DFT-PBEsol gives germanium at the coincidence-lattice interface of copper (111) with the titanium-terminated (111) face of TiN (interfacial solute density of one atom per 0.66 nm², 4:3 surface cells in coincidence at 30°, TiN side strained by -2.4% and -2.4%) (remark: not checked against measurements; an idealized interface, with no sites tried inside the TiN) a segregation energy at the preferred site with respect to the substitutional position in bulk Cu (negative = exothermic) of -0.55 eV.
r2SCAN+rVV10 predicts that In impurity at the coincidence-matched Cu(111)/bilayer-graphene heterointerface (most open Cu lattice site, one substitutional solute per 0.66 nm² of interface, 12:13 surface-cell coincidence, 16.1° rotation between lattices, graphene strain -1.5% / -1.5%) (remark: not checked against measurements; an idealized interface, with no sites tried inside the graphene) has a segregation energy relative to a substitutional site in bulk Cu (negative = favorable segregation) of -0.96 eV.
DFT-r2SCAN gives fcc Cu symmetric tilt Σ5 (310)/[001] GB with Li solute (solute on the Cu site 1.1 Å away from the interface plane, boundary area of 0.81 nm² per solute atom) (remark: this method missed its lab check) a segregation energy relative to a substitutional site in bulk Cu (negative = favorable segregation) of -0.05 eV.
DFT-r2SCAN predicts that interfacial Na in the Cu(111)/bcc-Ta(110) coincidence-lattice supercell (one solute atom per 0.78 nm², with Ta strained 3.1% and -2.7% to fit a 14:10 surface-cell match at 10.2° rotation) (remark: not checked against measurements; an idealized interface, with no sites tried inside the Ta) has a segregation energy at the preferred site with respect to the substitutional position in bulk Cu (negative = exothermic) of -0.23 eV.
RPBE predicts that interfacial Zr in the Cu(111)/TaN(111) coincidence cell (rocksalt TaN terminated by Ta) (interfacial solute density of one atom per 0.72 nm², 13:9 surface cells in coincidence at 13.9°, TaN side strained by -2.3% and -2.3%) (remark: not checked against measurements; an idealized interface, with no sites tried inside the TaN; the partner has distorted) has a segregation energy at the preferred site with respect to the substitutional position in bulk Cu (negative = exothermic) of -0.48 eV.